DFT results

* amorphous mixed oxide of indium, gallium and zinc in the atomic proportions 4:1:1, O atom (bonded to 1 In and 2 Ga; to 2 In and 2 Ga without the defect; 2.81 Å from the defect) at an O vacancy (charge +2; the missing O was bonded to 3 In and 1 Ga; nearest metals Ga at 2.3 Å, In at 2.6 Å, In at 2.6 Å, In at 2.6 Å and Zn at 2.7 Å): DFT-r2SCAN (remark: not checked against measurements; a learned potential made the glass; without the cell's charged background, about 0.2 eV higher per unit of positive charge; with the core hole its sign may differ) initial-state O 1s core-level binding energy shift relative to the O average in the defect-free film 0.15 eV, initial-state chemical shift of the O 1s XPS binding energy from the same atom's defect-free value 0.09 eV
* amorphous In-Ga oxide (In:Ga = 1:5), O atom (neighbours Ga at 1.86 Å (which has 5 O), Ga at 1.89 Å (5 O), In at 2.11 Å (6 O)), defect-free, quenched sample 4: DFT-r2SCAN (remark: not checked against measurements; a learned potential made the glass) initial-state O 1s core-level binding energy shift relative to the O average in the defect-free film -0.46 eV
* amorphous indium zinc oxide with an atomic In:Zn ratio of 1:3, O atom (bonded to 2 In and 2 Zn; 3.48 Å from the defect) at interstitial H (charge +1; as a hydroxyl; nearest metals Zn at 2.4 Å, Zn at 2.5 Å, In at 2.6 Å, In at 2.7 Å and In at 2.7 Å): DFT-r2SCAN (remark: not checked against measurements; a learned potential made the glass; without the cell's charged background, about 0.2 eV higher per unit of positive charge; with the core hole its sign may differ) initial-state O 1s core-level binding energy shift relative to the O average in the defect-free film -0.09 eV, initial-state chemical shift of the O 1s XPS binding energy from the same atom's defect-free value 0.12 eV
* amorphous mixed oxide of indium, gallium and zinc in the atomic proportions 1:3:6, O atom (bonded to 2 Ga and 1 Zn; 3.77 Å from the defect) at an O vacancy (charge 0; the missing O was bonded to 1 Ga and 3 Zn; nearest metals Zn at 1.4 Å, Ga at 1.6 Å, Zn at 2.4 Å, Zn at 2.6 Å and Zn at 3.3 Å): DFT-r2SCAN (remark: not checked against measurements; a learned potential made the glass; includes a lasting rearrangement of the glass; with the core hole its sign may differ) initial-state O 1s core-level binding energy shift relative to the O average in the defect-free film -0.04 eV, initial-state chemical shift of the O 1s XPS binding energy from the same atom's defect-free value -0.26 eV
* amorphous In-Ga-Zn oxide (In:Ga:Zn = 1:3:2), O atom (bonded to 1 Ga and 2 Zn; 3.01 Å from the defect) at interstitial H (charge +1; as a hydroxyl; nearest metals Zn at 2.4 Å, In at 2.5 Å, Zn at 2.6 Å, Ga at 2.8 Å and Zn at 3.5 Å): DFT-r2SCAN (remark: not checked against measurements; a learned potential made the glass; without the cell's charged background, about 0.2 eV higher per unit of positive charge; with the core hole its sign may differ) initial-state O 1s core-level binding energy shift relative to the O average in the defect-free film -0.10 eV, initial-state chemical shift of the O 1s XPS binding energy from the same atom's defect-free value 0.17 eV
* amorphous indium gallium oxide with an atomic In:Ga ratio of 1:1, O atom (bonded to 2 In and 1 Ga; 3.83 Å from the defect) at an O vacancy holding one H (charge +1; as H on metal; the missing O was bonded to 1 In and 2 Ga; nearest metals Ga at 1.9 Å, In at 2.3 Å, Ga at 2.8 Å, In at 3.5 Å and In at 3.6 Å): DFT-r2SCAN (remark: not checked against measurements; a learned potential made the glass; without the cell's charged background, about 0.2 eV higher per unit of positive charge; with the core hole its sign may differ) initial-state O 1s core-level binding energy shift relative to the O average in the defect-free film -0.20 eV, initial-state chemical shift of the O 1s XPS binding energy from the same atom's defect-free value -0.03 eV
* amorphous In-Ga-Zn oxide (In:Ga:Zn = 1:4:1), O atom (bonded to 2 Ga and 1 Zn; 3.71 Å from the defect) at an O vacancy holding two H (charge +2; as one H on metal and a hydroxyl; the missing O was bonded to 1 In, 1 Ga and 1 Zn; nearest metals Ga at 2.0 Å, In at 2.2 Å, Zn at 2.2 Å, Ga at 3.2 Å and Ga at 3.8 Å): DFT-r2SCAN (remark: not checked against measurements; a learned potential made the glass; without the cell's charged background, about 0.2 eV higher per unit of positive charge; with the core hole its sign may differ) initial-state O 1s core-level binding energy shift relative to the O average in the defect-free film 0.34 eV, initial-state chemical shift of the O 1s XPS binding energy from the same atom's defect-free value 0.00 eV
* amorphous In2O3 (a-In2O3), O atom (bonded to 4 In; 3.72 Å from the defect) at interstitial H (charge -1; as a hydroxyl; nearest metals In at 2.7 Å, In at 2.8 Å, In at 2.9 Å, In at 3.2 Å and In at 3.7 Å): DFT-r2SCAN (remark: not checked against measurements; a learned potential made the glass; metals trap two of the electrons, and in HSE06 such forms are almost never as stable as charge +1; without the cell's charged background, about 0.2 eV higher per unit of positive charge; with the core hole its sign may differ) initial-state O 1s core-level binding energy shift relative to the O average in the defect-free film 0.05 eV, initial-state chemical shift of the O 1s XPS binding energy from the same atom's defect-free value 0.08 eV
* amorphous In-Zn oxide (In:Zn = 1:5), O atom (neighbours Zn at 1.88 Å (which has 3 O), Zn at 2.03 Å (4 O), Zn at 2.03 Å (5 O), In at 2.15 Å (6 O)), defect-free, quenched sample 6: DFT-r2SCAN (remark: not checked against measurements; a learned potential made the glass) initial-state O 1s core-level binding energy shift relative to the O average in the defect-free film -0.09 eV
* amorphous mixed oxide of indium, gallium and zinc in the atomic proportions 1:2:1, O atom (bonded to 3 In and 1 Ga; to 2 In and 1 Ga without the defect; 3.14 Å from the defect) at an O vacancy holding one H (charge +1; as H on metal; the missing O was bonded to 2 In, 1 Ga and 1 Zn; nearest metals Zn at 2.0 Å, In at 2.2 Å, In at 2.3 Å, Ga at 2.5 Å and In at 3.3 Å): DFT-r2SCAN (remark: not checked against measurements; a learned potential made the glass; without the cell's charged background, about 0.2 eV higher per unit of positive charge; with the core hole its sign may differ) initial-state O 1s core-level binding energy shift relative to the O average in the defect-free film -0.07 eV, initial-state chemical shift of the O 1s XPS binding energy from the same atom's defect-free value 0.19 eV
* amorphous gallium zinc oxide with an atomic Ga:Zn ratio of 2:1, O atom (bonded to 2 Ga and 1 Zn; 3.51 Å from the defect) at interstitial H (charge +1; as a hydroxyl; nearest metals Ga at 2.4 Å, Zn at 2.5 Å, Zn at 2.6 Å, Ga at 2.8 Å and Ga at 3.1 Å): DFT-r2SCAN (remark: not checked against measurements; a learned potential made the glass; without the cell's charged background, about 0.2 eV higher per unit of positive charge; with the core hole its sign may differ) initial-state O 1s core-level binding energy shift relative to the O average in the defect-free film 0.50 eV, initial-state chemical shift of the O 1s XPS binding energy from the same atom's defect-free value 0.23 eV
* amorphous gallium zinc oxide with an atomic Ga:Zn ratio of 5:1, O atom (bonded to 4 Ga; 3.54 Å from the defect) at an O vacancy holding one H (charge -1; as H on metal; the missing O was bonded to 2 Ga and 1 Zn; nearest metals Ga at 1.4 Å, Ga at 1.8 Å, Zn at 2.8 Å, Ga at 3.2 Å and Ga at 3.3 Å): DFT-r2SCAN (remark: not checked against measurements; a learned potential made the glass; metals trap two of the electrons; without the cell's charged background, about 0.2 eV higher per unit of positive charge; with the core hole its sign may differ) initial-state O 1s core-level binding energy shift relative to the O average in the defect-free film 0.23 eV, initial-state chemical shift of the O 1s XPS binding energy from the same atom's defect-free value 0.02 eV
* amorphous mixed oxide of indium, gallium and zinc in the atomic proportions 2:1:3, O atom (bonded to 1 In and 3 Zn; to 1 In and 2 Zn without the defect; 2.95 Å from the defect) at interstitial H (charge -1; as H on metal; nearest metals Zn at 1.7 Å, Zn at 1.7 Å, Zn at 2.6 Å, Zn at 2.7 Å and Zn at 3.0 Å): DFT-r2SCAN (remark: not checked against measurements; a learned potential made the glass; usually not the lowest form at this charge; includes a lasting rearrangement of the glass; without the cell's charged background, about 0.2 eV higher per unit of positive charge; with the core hole its sign may differ) initial-state O 1s core-level binding energy shift relative to the O average in the defect-free film -0.11 eV, initial-state chemical shift of the O 1s XPS binding energy from the same atom's defect-free value 0.29 eV
* amorphous gallium zinc oxide with an atomic Ga:Zn ratio of 1:1, O atom (bonded to 2 Ga and 1 Zn; 3.23 Å from the defect) at interstitial H (charge +1; as a hydroxyl; nearest metals Ga at 2.4 Å, Zn at 2.6 Å, Ga at 2.7 Å, Zn at 2.9 Å and Ga at 3.1 Å): DFT-r2SCAN (remark: not checked against measurements; a learned potential made the glass; without the cell's charged background, about 0.2 eV higher per unit of positive charge; with the core hole its sign may differ) initial-state O 1s core-level binding energy shift relative to the O average in the defect-free film 0.15 eV, initial-state chemical shift of the O 1s XPS binding energy from the same atom's defect-free value 0.03 eV
* amorphous gallium zinc oxide with an atomic Ga:Zn ratio of 1:5, O atom (bonded to 1 Ga and 2 Zn; to 1 Ga and 3 Zn without the defect; 1.54 Å from the defect) at interstitial H (charge -1; as a hydroxyl; nearest metals Ga at 2.2 Å, Ga at 2.5 Å, Zn at 2.6 Å, Zn at 2.6 Å and Zn at 2.9 Å): DFT-r2SCAN (remark: not checked against measurements; a learned potential made the glass; it may ionize in a larger cell; metals trap two of the electrons, and in HSE06 such forms are almost never as stable as charge +1; without the cell's charged background, about 0.2 eV higher per unit of positive charge; with the core hole its sign may differ) initial-state O 1s core-level binding energy shift relative to the O average in the defect-free film -0.43 eV, initial-state chemical shift of the O 1s XPS binding energy from the same atom's defect-free value -0.62 eV
* a-InGaZnO4 cooled at a rate of 3 × 10¹² K/s, O atom (bonded to 2 In and 2 Zn; 3.27 Å from the defect) at an O vacancy holding one H (charge +1; as H on metal; the missing O was bonded to 1 In, 1 Ga and 1 Zn; nearest metals Zn at 1.8 Å, In at 2.0 Å, Ga at 2.5 Å, Ga at 3.3 Å and In at 3.7 Å): DFT-r2SCAN (remark: not checked against measurements; a learned potential made the glass; without the cell's charged background, about 0.2 eV higher per unit of positive charge; with the core hole its sign may differ) initial-state O 1s core-level binding energy shift relative to the O average in the defect-free film 0.23 eV, initial-state chemical shift of the O 1s XPS binding energy from the same atom's defect-free value -0.04 eV
* amorphous mixed oxide of indium, gallium and zinc in the atomic proportions 2:1:2, O atom (bonded to 2 In, 1 Ga and 1 Zn; 3.48 Å from the defect) at an O vacancy holding one H (charge -1; as H on metal; the missing O was bonded to 3 In and 1 Zn; nearest metals In at 1.8 Å, In at 2.2 Å, Zn at 2.2 Å, In at 2.3 Å and Zn at 3.7 Å): DFT-r2SCAN (remark: not checked against measurements; a learned potential made the glass; it may ionize in a larger cell; metals trap two of the electrons, and in HSE06 such forms are almost never as stable as charge +1; without the cell's charged background, about 0.2 eV higher per unit of positive charge; with the core hole its sign may differ) initial-state O 1s core-level binding energy shift relative to the O average in the defect-free film -0.43 eV, initial-state chemical shift of the O 1s XPS binding energy from the same atom's defect-free value -0.07 eV
* amorphous mixed oxide of indium, gallium and zinc in the atomic proportions 2:3:1, O atom (bonded to 1 In and 2 Ga; 3.29 Å from the defect) at an O vacancy with one H 2.5 Å away (charge -1; as H on metal; the missing O was bonded to 2 In, 1 Ga and 1 Zn; the metals nearest to the vacant site are In at 1.6 Å, Ga at 1.7 Å, Zn at 2.3 Å, In at 2.6 Å and In at 3.5 Å): DFT-r2SCAN (remark: not checked against measurements; a learned potential made the glass; metals trap two of the electrons, and in HSE06 such forms are almost never as stable as charge +1; without the cell's charged background, about 0.2 eV higher per unit of positive charge; with the core hole its sign may differ) initial-state O 1s core-level binding energy shift relative to the O average in the defect-free film 0.28 eV, initial-state chemical shift of the O 1s XPS binding energy from the same atom's defect-free value -0.27 eV
* amorphous Ga2O3 (a-Ga2O3), O atom (bonded to 3 Ga; 3.40 Å from the defect) at an O vacancy (charge 0; the missing O was bonded to 2 Ga; nearest metals Ga at 1.4 Å, Ga at 1.6 Å, Ga at 2.7 Å, Ga at 3.6 Å and Ga at 3.6 Å): DFT-r2SCAN (remark: not checked against measurements; a learned potential made the glass; with the core hole its sign may differ) initial-state O 1s core-level binding energy shift relative to the O average in the defect-free film 0.95 eV, initial-state chemical shift of the O 1s XPS binding energy from the same atom's defect-free value 0.04 eV
* amorphous indium zinc oxide with an atomic In:Zn ratio of 5:1, O atom (bonded to 3 In; to 4 In without the defect; 2.67 Å from the defect) at interstitial H (charge -1; as H on metal; nearest metals In at 1.8 Å, In at 1.9 Å, In at 3.0 Å, In at 3.5 Å and Zn at 3.6 Å): DFT-r2SCAN (remark: not checked against measurements; a learned potential made the glass; usually not the lowest form at this charge; without the cell's charged background, about 0.2 eV higher per unit of positive charge; with the core hole its sign may differ) initial-state O 1s core-level binding energy shift relative to the O average in the defect-free film -0.45 eV, initial-state chemical shift of the O 1s XPS binding energy from the same atom's defect-free value -0.30 eV
* amorphous mixed oxide of indium, gallium and zinc in the atomic proportions 3:2:1, O atom (bonded to 1 In and 2 Ga; 2.74 Å from the defect) at an O vacancy holding one H (charge +1; as H on metal; the missing O was bonded to 2 In and 2 Ga; nearest metals Ga at 1.8 Å, Ga at 2.1 Å, In at 2.5 Å, In at 2.6 Å and In at 3.6 Å): DFT-r2SCAN (remark: not checked against measurements; a learned potential made the glass; without the cell's charged background, about 0.2 eV higher per unit of positive charge; with the core hole its sign may differ) initial-state O 1s core-level binding energy shift relative to the O average in the defect-free film 0.09 eV, initial-state chemical shift of the O 1s XPS binding energy from the same atom's defect-free value 0.13 eV
* amorphous indium zinc oxide with an atomic In:Zn ratio of 2:1, O atom (neighbours Zn at 1.95 Å (which has 5 O), In at 2.10 Å (6 O), In at 2.20 Å (5 O), In at 2.36 Å (6 O); 2.47 Å from the defect) at interstitial H (charge -1; as H on metal; nearest metals Zn at 2.0 Å, In at 2.0 Å, Zn at 2.0 Å, Zn at 2.3 Å and Zn at 3.1 Å): DFT-r2SCAN (remark: not checked against measurements; a learned potential made the glass; it may ionize in a larger cell; usually not the lowest form at this charge; without the cell's charged background, about 0.2 eV higher per unit of positive charge; with the core hole its sign may differ) initial-state O 1s core-level binding energy shift relative to the O average in the defect-free film -0.35 eV, initial-state chemical shift of the O 1s XPS binding energy from the same atom's defect-free value -0.32 eV
* amorphous indium gallium oxide with an atomic In:Ga ratio of 2:1, O atom (bonded to 2 In and 1 Ga; 2.94 Å from the defect) at an O vacancy holding one H (charge -1; as H on metal; the missing O was bonded to 4 In; nearest metals In at 2.0 Å, In at 2.2 Å, In at 2.4 Å, In at 2.6 Å and Ga at 3.4 Å): DFT-r2SCAN (remark: not checked against measurements; a learned potential made the glass; it may ionize in a larger cell; metals trap two of the electrons, and in HSE06 such forms are almost never as stable as charge +1; includes a lasting rearrangement of the glass; without the cell's charged background, about 0.2 eV higher per unit of positive charge; with the core hole its sign may differ) initial-state O 1s core-level binding energy shift relative to the O average in the defect-free film -0.30 eV, initial-state chemical shift of the O 1s XPS binding energy from the same atom's defect-free value 0.06 eV
* amorphous mixed oxide of indium, gallium and zinc in the atomic proportions 5:1:6, O atom (bonded to 1 In, 1 Ga and 1 Zn; 3.05 Å from the defect) at an O vacancy (charge 0; the missing O was bonded to 2 In and 1 Ga; nearest metals In at 1.6 Å, Ga at 1.7 Å, In at 2.4 Å, Zn at 3.3 Å and In at 3.6 Å): DFT-r2SCAN (remark: not checked against measurements; a learned potential made the glass; it may ionize in a larger cell; with the core hole its sign may differ) initial-state O 1s core-level binding energy shift relative to the O average in the defect-free film -0.17 eV, initial-state chemical shift of the O 1s XPS binding energy from the same atom's defect-free value 0.07 eV